Simulation summary

Formula	Space group	System	Method	Λ_median of heat-carrying phonons [nm]	Median vg of heat-carrying phonons [km/s]	Median lifetime of heat-carrying phonons [ps]
Ca₂NCl	R3̄m, No. 166	at T = 600 K	r²SCAN	6.2	3.3	1.9